compound	symmetry	case	method	remark	result	experiment
BiNiO2F2	C2/c	-	PBE+U	-	lattice constant a 11.89 Å; lattice constant b 5.356 Å; lattice constant c 5.442 Å; β of the conventional cell 113.1 °	-
ordered Mg0.25Cd0.5Zn0.25O	#156	biaxial ε_∥ = -0.5%, (11-20) plane	DFT-PBE	-	lattice constant a 3.433 Å; lattice constant c 11.33 Å; density 5.407 g/cm³; mean distance to the nearest neighbour 2.044 Å; shortest distance from Mg to its first shell of neighbours 1.961 Å; longest distance from Mg to its first shell of neighbours 2.063 Å	-
Ta2Nb2CN3	P4/mmm	-	DFT-r2SCAN	-	lattice constant a 4.425 Å; lattice constant c 4.421 Å; density 11.54 g/cm³; mean distance to the nearest neighbour 2.211 Å; shortest distance from Ta to its first shell of neighbours 2.211 Å; longest distance from Ta to its first shell of neighbours 2.213 Å	-
La3Sc	Imm2	-2.4% uniaxial strain along [010]	DFT-r2SCAN	-	lattice constant a 3.740 Å; lattice constant b 11.48 Å; lattice constant c 6.343 Å; density 5.631 g/cm³; mean distance to the nearest neighbour 3.464 Å; shortest distance from Sc to its first shell of neighbours 3.446 Å	-
InPtLaSi2	#25	uniaxially strained by -1% along [100]	DFT-PBE	-	lattice constant a 4.331 Å; lattice constant b 4.545 Å; lattice constant c 10.44 Å; density 8.162 g/cm³; mean distance to the nearest neighbour 2.657 Å; shortest distance from Si to its first shell of neighbours 2.431 Å	-
W2Ta2CN	#10	-	DFT-r2SCAN	-	lattice constant a 4.766 Å; lattice constant b 3.066 Å; lattice constant c 5.330 Å; density 16.11 g/cm³; mean distance to the nearest neighbour 2.137 Å; β of the conventional cell 90.12 °	-
Al2Ni9Nb	#123	-	DFT-PBEsol	-	lattice constant a 3.569 Å; lattice constant c 10.55 Å; density 8.336 g/cm³; mean distance to the nearest neighbour 2.487 Å	-
Sn2Cu3Au3	#38	-	DFT (LDA)	-	lattice constant a 4.239 Å; lattice constant b 6.021 Å; lattice constant c 10.10 Å; density 13.13 g/cm³; mean distance to the nearest neighbour 2.616 Å; shortest distance from Au to its first shell of neighbours 2.642 Å	-
SnTiPb2O6	#25	biaxial ε_∥ = -1.2%, (001) plane	DFT-PBEsol	-	lattice constant a 3.950 Å; lattice constant b 7.833 Å; lattice constant c 4.234 Å; density 8.582 g/cm³; mean distance to the nearest neighbour 2.040 Å; shortest distance from O to its first shell of neighbours 1.763 Å	-
ordered Sc0.4In0.2Al0.4N	#139	uniaxially strained by +2% along [001]	DFT-PBEsol	-	lattice constant a 3.099 Å; lattice constant c 22.11 Å; density 5.142 g/cm³; mean distance to the nearest neighbour 2.052 Å; shortest distance from Al to its first shell of neighbours 1.941 Å; longest distance from Al to its first shell of neighbours 2.192 Å	-
Pb3S2Se	#65	-	DFT-PBE	-	lattice constant a 6.081 Å; lattice constant b 18.25 Å; lattice constant c 6.081 Å	-
Bi2Sb2SeTe5	R3m	-	PBE+D3(BJ)	-	lattice constant a 4.285 Å; lattice constant c 59.59 Å; density 7.249 g/cm³; mean distance to the nearest neighbour 3.040 Å; shortest distance from Se to its first shell of neighbours 3.016 Å; longest distance from Se to its first shell of neighbours 3.075 Å	-
ZrSnSe4	-	sheet	DFT-PBEsol	-	lattice constant a 3.719 Å; lattice constant b 6.677 Å; mean distance to the nearest neighbour 2.682 Å; height between the outermost atoms 3.193 Å; shortest distance from Sn to its first shell of neighbours 2.692 Å; longest distance from Sn to its first shell of neighbours 2.777 Å	-
PdZnP4	Pc	-3% uniaxial strain along [001]	DFT-PBEsol	-	lattice constant a 5.967 Å; lattice constant b 4.896 Å; lattice constant c 7.335 Å; density 4.977 g/cm³; mean distance to the nearest neighbour 2.243 Å; shortest distance from P to its first shell of neighbours 2.193 Å	-
BeCl2	#164	uniaxially strained by -0.8% along [1-100]	PBE+D3(BJ)	-	lattice constant a 3.216 Å; density 2.558 g/cm³; mean distance to the nearest neighbour 2.228 Å; shortest distance from Cl to its first shell of neighbours 2.228 Å; longest distance from Cl to its first shell of neighbours 2.256 Å; mean transverse strain 0.225 %	unstrained BeCl2 (orthorhombic, Ibam): density 1.9 g/cm³
Bi2O3	#227	-	r2SCAN+D3(BJ)	doubtful	lattice constant a 11.19 Å	-